Calculated properties

compound, space group, system, functional, remark, result
rhombohedral Bi₂PbS₄, No. 166, -, r2SCAN+rVV10+SOC, -, hole mass (harmonic mean over directions) 0.369 m_e
hexagonal PtTiGe, No. 186, -, HSE06, -, lowest optical phonon at the zone centre (negative if imaginary) 73.12 cm⁻¹
cubic CrCe₃N, No. 221, -, r2SCAN, doubtful, volume 24.3 Å³/atom
monoclinic TaLi₃O₄, No. 12, "-3% biaxial strain in the (001) plane, other dimensions held", PET-MAD-S 1.6 (machine-learned potential), -, "energy relative to the unstrained cell 14.97 meV/atom; mean in-plane stress, positive in tension -9.192 GPa"
rhombohedral AlGa₂Tl₂As₅, No. 160, on the lattice of Tl2Ga2AlSb5, r2SCAN, without LO-TO splitting, highest zone-center phonon 286 cm-1
rhombohedral AlIn₄P₂As₃, No. 160, -, r2SCAN, -, lowest optical phonon at the zone centre (negative if imaginary) 35.30 cm⁻¹; mean lattice thermal conductivity at 300 K 21.93 W/(m K); lattice thermal conductivity across the c axis at 300 K 24.91 W/(m K); mean lattice thermal conductivity at 300 K with a single isotope of each element 21.98 W/(m K)
rhombohedral PbB₂HfS₆, No. 148, -, MACE-MPA-0 (machine-learned potential), -, formation energy -0.71 eV/atom
monoclinic Al₂Se₂S, No. 8, -, MACE-MPA-0+D3(BJ) (machine-learned potential), -, volume 21.5 Å³/atom
orthorhombic PdV₅, No. 65, -, r2SCAN+rVV10, -, formation energy -0.11 eV/atom
monoclinic LuNaAs₂O₇, No. 5, -, SevenNet-l3i5 (machine-learned potential), -, formation energy -1.98 eV/atom
RhCu2In, P4/mmm, -, SCAN, -, density of states within about 0.2 eV of the Fermi level 0.228 states/eV per atom; mean Fermi velocity 6.961 10⁵ m/s
monoclinic ordered Ga₀.₅In₀.₅F₂, No. 15, -, HSE06, -, computed band gap 3.26 eV